DFT results

r2SCAN+rVV10 predicts that the reaction Si-H + HCl → Si-Cl + H2 of one molecule with one Si-H bond in amorphous Si<sub>36</sub>N<sub>22</sub>C<sub>28</sub>H<sub>54</sub> (SiCN:H, [H] = 39 at.%) (at one 1.5 Å bond picked as typical, with the attacked Si bonded to 1 H, 1 N and 2 C, and the leaving H to 1 Si, in the product) (remark: the glass is a bond-switching model) has a Bader charge of the attacked Si of 2.82 e and a Bader charge of the molecule's Cl of -0.78 e. r2SCAN+rVV10 predicts that the reaction Si-C + H2O → Si-OH + H-C of one molecule with one Si-C bond in Si<sub>40</sub>C<sub>44</sub>H<sub>60</sub> model of a-SiC:H at 42 at% H (at one 1.86 Å bond picked as typical, with the attacked Si bonded to 1 H and 3 C, and the leaving C to 4 Si at angles of 95°, 104° and 109° to the bond, at the transition state) (remark: the glass is a bond-switching model) has a Bader charge of the attacked Si of 2.78 e, a Bader charge of the leaving C of -2.47 e, a Bader charge of the molecule's O of -1.36 e and a Bader charge of the transferred H of 0.54 e. r2SCAN+rVV10 predicts that the reaction Si-Si + H2O → Si-OH + H-Si of one molecule with one Si-Si bond in a-SiOₓ (x = 1.75, Si<sub>40</sub>O<sub>70</sub> model) (at one 2.29 Å bond picked for a low transition state and as typical, with the attacked Si bonded to 3 O and 1 Si, and the leaving Si to 3 O and 1 Si at angles of 100°, 109° and 120° to the bond, at the transition state) (remark: the glass is a bond-switching model; other bonds change too) has a Bader charge of the attacked Si of 3.13 e, a Bader charge of the leaving Si of 2.71 e, a Bader charge of the molecule's O of -1.31 e and a Bader charge of the transferred H of -0.27 e. r2SCAN+rVV10 gives the reaction Si-CH3 + H2 → Si-H + CH4 of one molecule with one Si-CH3 bond in porous organosilicate glass (SiCOH) with two methyl groups to three Si (modelled as Si27C18O45H54) (at one 1.84 Å bond picked as typical, with the attacked Si bonded to 3 O and 1 C, and the leaving C to 3 H and 1 Si at angles of 111°, 111° and 112° to the bond, before the molecule comes) (remark: the glass is a bond-switching model) a Bader charge of the attacked Si of 3.17 e and a Bader charge of the leaving C of -0.77 e. r2SCAN+rVV10 gives the reaction Si-N + NH3 → Si-NH2 + H-N of one molecule with one Si-N bond in non-crystalline Hf<sub>2</sub>Si<sub>2</sub>O<sub>5</sub>N<sub>2</sub> (at one 1.78 Å bond picked for a low transition state and for a low product, with the attacked Si bonded to 3 O and 1 N, and the leaving N to 3 Si at angles of 116° and 120° to the bond, in the product) (remark: a learned potential made the glass; other bonds change too) a Bader charge of the attacked Si of 3.22 e, a Bader charge of the leaving N of -2.01 e, a Bader charge of the molecule's N of -1.69 e and a Bader charge of the transferred H of 0.47 e. r2SCAN+rVV10 predicts that the reaction Si-O + H2O → Si-OH + H-O of one molecule with one Si-O bond in hydrogen-free a-SiOC containing 9 at.% carbon (Si<sub>42</sub>C<sub>10</sub>O<sub>64</sub> cell) (initial state with the molecule beside one typical 1.63 Å bond, which joins the target Si (neighbors: 3 O, 1 C) to the leaving O (neighbors: 2 Si, bond angle 139°)) (remark: the glass is a bond-switching model; other bonds change too) has a Bader charge of the attacked Si of 3.06 e, a Bader charge of the leaving O of -1.63 e, a Bader charge of the molecule's O of -1.37 e and a Bader charge of the transferred H of 0.66 e. r2SCAN+rVV10 gives the reaction Si-O + H2O → Si-OH + H-O of one molecule with one Si-O bond in OSG network (SiCOH) of composition Si<sub>32</sub>C<sub>16</sub>O<sub>48</sub>H<sub>32</sub> whose bridging units are 25% CH<sub>2</sub> (prior to gas exposure, at one typical 1.63 Å bond between the Si to be attacked (bound to 4 O) and the leaving O (bound to 2 Si, bond angle 144°)) (remark: the glass is a bond-switching model) a Bader charge of the attacked Si of 3.28 e and a Bader charge of the leaving O of -1.64 e. r2SCAN+rVV10 gives the reaction Si-N + H2O → Si-OH + H-N of one molecule with one Si-N bond in amorphous Si<sub>46</sub>N<sub>32</sub>C<sub>26</sub>H<sub>28</sub> (SiCN:H, [H] = 21 at.%) (at one 1.79 Å bond picked for a low transition state and for a low product, with the attacked Si bonded to 1 H and 3 N, and the leaving N to 3 Si at angles of 89° and 120° to the bond, before the molecule comes) (remark: the glass is a bond-switching model) a Bader charge of the attacked Si of 2.97 e and a Bader charge of the leaving N of -2.31 e. r2SCAN+rVV10 gives the reaction Si-H + H2 → Si-H + H2 of one molecule with one Si-H bond in Si<sub>44</sub>N<sub>62</sub>H<sub>26</sub> model of a-SiN:H with 20% hydrogen content (at one 1.49 Å bond picked for a low transition state, with the attacked Si bonded to 1 H and 3 N, and the leaving H to 1 Si, at the transition state) (remark: the glass is a bond-switching model; other bonds change too) a Bader charge of the attacked Si of 3.05 e, a Bader charge of the leaving H of -0.35 e, a Bader charge of the molecule's attacking H of -0.50 e and a Bader charge of the transferred H of 0.08 e. r2SCAN+rVV10 gives the reaction Si-O + NH3 → Si-NH2 + H-O of one molecule with one Si-O bond in organosilicate glass (SiCOH) with one methyl group to each Si (modelled as Si22C22O33H66) (at one 1.63 Å bond picked as typical, with the attacked Si bonded to 3 O and 1 C, and the leaving O to 2 Si at an angle of 148° to the bond, in the product) (remark: the glass is a bond-switching model) a Bader charge of the attacked Si of 3.12 e, a Bader charge of the leaving O of -1.51 e, a Bader charge of the molecule's N of -1.58 e and a Bader charge of the transferred H of 0.66 e. r2SCAN+rVV10 gives the reaction Si-O + NH3 → Si-NH2 + H-O of one molecule with one Si-O bond in non-crystalline Si<sub>2</sub>N<sub>2</sub>O (at one 1.67 Å bond picked for a low product, with the attacked Si bonded to 2 O and 2 N, and the leaving O to 2 Si at an angle of 89° to the bond, with the molecule beside it, before it reacts) (remark: a learned potential made the glass) a Bader charge of the attacked Si of 3.16 e, a Bader charge of the leaving O of -1.63 e, a Bader charge of the molecule's N of -1.45 e and a Bader charge of the transferred H of 0.47 e. r2SCAN+rVV10 predicts that the reaction Si-F + HCl → Si-Cl + HF of one molecule with one Si-F bond in fluorinated silicate glass (SiOF) containing 7 at.% F (Si<sub>36</sub>F<sub>8</sub>O<sub>68</sub> cell) (at one 1.58 Å bond picked for a low transition state, with the attacked Si bonded to F at 1.58, O at 1.60, O at 1.61 and O at 1.61 Å, and the leaving F to 1 Si, in the product) (remark: the glass is a bond-switching model) has a Bader charge of the attacked Si of 3.20 e and a Bader charge of the molecule's Cl of -0.76 e.